Formula; Symmetry; System; Method; Remark; Result
MgSc4Al5; P4/mmm; (101) surface, 6.2 Å film; DFT (PBEsol); -; DOS within ~0.2 eV of E_F 0.950 states/eV per atom
orthorhombic MnPt3Cu; #63; (001)-oriented surface, 7.7 Å film; r2SCAN+rVV10; not the ground state; E_vac − E_F 5.03 eV